Simulation summary

rs-MgO (16-f.u. supercell, 2 Mg replaced with Be), one quasi-random cell, (111) film at +1% biaxial strain, space group P1, pseudocubic axes a ≤ b ≤ c, single domain at 0 K and fixed strain
functional: r2SCAN+rVV10 with PBEsol's Born charges and ε∞
remark: this method missed its lab check; r2SCAN+rVV10 misses the rise in permittivity seen in real (Be,Mg)O films
smallest principal component of the static permittivity tensor: 9.42
median eigenvalue of the static permittivity tensor εs: 9.93
largest principal zero-frequency dielectric constant: 10.6

perovskite LaAlO3, (110) film at -2% biaxial strain, space group Imma, pseudocubic axes a ≤ b, single domain at 0 K and fixed strain
functional: LDA
remark: not checked against measurements
smallest principal component of the static permittivity tensor: 21.2
median eigenvalue of the static permittivity tensor εs: 22.6
largest principal zero-frequency dielectric constant: 23.2

rutile TiO2 with 1 Ga for Ti and 1 Cl for O in 8 formula units, lowest arrangement found, stress-free, space group Cm, the ideal rutile cell's axes a ≤ b, single domain at 0 K and fixed strain
functional: LDA
remark: the same calculation in r2SCAN+rVV10 missed its lab check; a very soft mode makes the permittivity uncertain along one axis; the cell is polar, so this may be a frozen ferroelectric's response; undoped rutile TiO2 comes out much too soft
smallest principal component of the static permittivity tensor: 41.3
median eigenvalue of the static permittivity tensor εs: 102
largest principal zero-frequency dielectric constant: 173

Ce-substituted rutile TiO₂ (4 Ce_Ti per 8-f.u. cell), one quasi-random cell, stress-free, space group P1, the ideal rutile cell's axes a ≤ b, single domain at 0 K and fixed strain
functional: r2SCAN+rVV10 with PBEsol's Born charges and ε∞
remark: this method missed its lab check; the rutile cell is partly reconstructed; the cell is polar, so this may be a frozen ferroelectric's response; undoped rutile TiO2 comes out much too soft
smallest principal component of the static permittivity tensor: 26.2
median eigenvalue of the static permittivity tensor εs: 39.2
largest principal zero-frequency dielectric constant: 41.9

anatase TiO₂:Bi,F (1 Bi replacing Ti, 1 F replacing O, 8-formula-unit cell), single-domain Cm phase, lowest-energy configuration sampled, clamped at its stress-free lattice, 0 K, parent anatase axes ordered a ≤ b
functional: r2SCAN+rVV10 with PBEsol's Born charges and ε∞
remark: this method missed its lab check; a very soft mode makes the permittivity uncertain along one axis; functionals give different space groups; the cell is polar, so this may be a frozen ferroelectric's response
smallest principal component of the static permittivity tensor: 27.5
median eigenvalue of the static permittivity tensor εs: 38.7
largest principal zero-frequency dielectric constant: 196

rutile TiO₂ codoped with 1 Y_Ti and 1 Ta_Ti per 16 f.u., Cm symmetry, lowest in energy of the configurations tested, zero-stress cell, axes as in ideal rutile (a ≤ b), single domain at constant strain and 0 K
functional: PBEsol
remark: the same calculation in r2SCAN+rVV10 missed its lab check; the rutile cell can't hold a distortion that may lower it; functionals disagree on how polar it is; undoped rutile TiO2 comes out much too soft
smallest principal component of the static permittivity tensor: 189
median eigenvalue of the static permittivity tensor εs: 232
largest principal zero-frequency dielectric constant: 349

S-substituted rutile TiO₂ (1 S_O per 8-f.u. cell), stress-free, space group Cm, the ideal rutile cell's axes a ≤ b, single domain at 0 K and fixed strain
functional: PBEsol
remark: the same calculation in r2SCAN+rVV10 missed its lab check; the cell is polar, so this may be a frozen ferroelectric's response; undoped rutile TiO2 comes out much too soft
smallest principal component of the static permittivity tensor: 27.4
median eigenvalue of the static permittivity tensor εs: 95.2
largest principal zero-frequency dielectric constant: 96.4

TiO₂/GeO₂ superlattice (rutile phase, (110) stacking), 3 and 1 cation planes in turn, stress-free, space group Pmmm, the ideal rutile cell's axes a ≤ b, single domain at 0 K and fixed strain
functional: r2SCAN+rVV10 with PBEsol's Born charges and ε∞
remark: this method missed its lab check; undoped rutile TiO2 comes out much too soft
smallest principal component of the static permittivity tensor: 49.4
median eigenvalue of the static permittivity tensor εs: 98.6
largest principal zero-frequency dielectric constant: 215

Ruddlesden-Popper-type Sr₂TiO₄, (001) film clamped to the lattice of SrMoO3, space group Fmm2, the ideal Ruddlesden-Popper cell's axes a ≤ b, single domain at 0 K and fixed strain
functional: LDA
remark: the same calculation in r2SCAN+rVV10 missed its lab check; functionals disagree on how polar it is; the cell is polar, so this may be a frozen ferroelectric's response; its symmetry isn't settled
smallest principal component of the static permittivity tensor: 16.7
median eigenvalue of the static permittivity tensor εs: 1230
largest principal zero-frequency dielectric constant: 3360

SrSnO₃ with the perovskite structure, epitaxial (110) film, in-plane biaxial strain of +2%, orthorhombic Pnma, pseudocubic a ≤ b, monodomain, 0 K, strain held fixed
functional: PBEsol
remark: not checked against measurements
smallest principal component of the static permittivity tensor: 16.5
median eigenvalue of the static permittivity tensor εs: 17.3
largest principal zero-frequency dielectric constant: 20.9

SrTiO₃ with the perovskite structure, (111) film at +2% biaxial strain, space group P1, pseudocubic axes a ≤ b ≤ c, single domain at 0 K and fixed strain
functional: LDA
remark: the same calculation in r2SCAN+rVV10 missed its lab check; a very soft mode makes the permittivity uncertain normal to the film; functionals disagree over twofold along one direction; functionals give different space groups; the cell is polar, so this may be a frozen ferroelectric's response; omits the quantum motion that keeps real SrTiO3 non-polar
smallest principal component of the static permittivity tensor: 130
median eigenvalue of the static permittivity tensor εs: 209
largest principal zero-frequency dielectric constant: 670

CaTiO₃ with the perovskite structure, (001) film clamped to the lattice of SrRuO3, space group Pmn21, pseudocubic axes a ≤ b, single domain at 0 K and fixed strain
functional: r2SCAN+rVV10 with PBEsol's Born charges and ε∞
remark: this method missed its lab check; the cell is polar, so this may be a frozen ferroelectric's response; r2SCAN+rVV10 overestimates undoped CaTiO3's permittivity
smallest principal component of the static permittivity tensor: 40.5
median eigenvalue of the static permittivity tensor εs: 61.2
largest principal zero-frequency dielectric constant: 63.0

oxygen-deficient Al-doped rutile TiO₂ (2 Ti-site Al and 1 O vacancy in 16 f.u.), single-domain (101) film held at -2% biaxial strain, 0 K, fixed cell, most favorable configuration found, space group P1, ideal rutile coordinate system
functional: PBEsol
remark: the same calculation in r2SCAN+rVV10 missed its lab check; the rutile cell can't hold a distortion that may lower it; a very soft mode makes the permittivity uncertain normal to the film; functionals disagree over twofold along one direction; for one orientation of the dopants; the cell is polar, so this may be a frozen ferroelectric's response; undoped rutile TiO2 comes out much too soft
smallest principal component of the static permittivity tensor: 64.9
median eigenvalue of the static permittivity tensor εs: 107
largest principal zero-frequency dielectric constant: 770

rutile TiO2, (111) film at +0.5% biaxial strain, space group C2/m, the ideal rutile cell's axes a ≤ b, single domain at 0 K and fixed strain
functional: LDA
remark: the same calculation in r2SCAN+rVV10 missed its lab check; undoped rutile TiO2 comes out much too soft
smallest principal component of the static permittivity tensor: 198
median eigenvalue of the static permittivity tensor εs: 286
largest principal zero-frequency dielectric constant: 454

rutile TiO2 with 2 Ca for Ti and 2 O vacancies in 8 formula units, lowest arrangement found, stress-free, space group Amm2, the ideal rutile cell's axes a ≤ b, single domain at 0 K and fixed strain
functional: PBEsol
remark: the same calculation in r2SCAN+rVV10 missed its lab check; the rutile cell is probably only metastable; the rutile cell is partly reconstructed; its symmetry isn't settled; undoped rutile TiO2 comes out much too soft
smallest principal component of the static permittivity tensor: 10.7
median eigenvalue of the static permittivity tensor εs: 29.7
largest principal zero-frequency dielectric constant: 30.0

In-doped rutile TiO₂ with 4 In replacing Ti and 2 O vacancies per 8 formula units, lowest arrangement found, stress-free, space group Imma, the ideal rutile cell's axes a ≤ b, single domain at 0 K and fixed strain
functional: PBEsol
remark: the same calculation in r2SCAN+rVV10 missed its lab check; the rutile cell is probably only metastable; undoped rutile TiO2 comes out much too soft
smallest principal component of the static permittivity tensor: 11.5
median eigenvalue of the static permittivity tensor εs: 19.9
largest principal zero-frequency dielectric constant: 27.1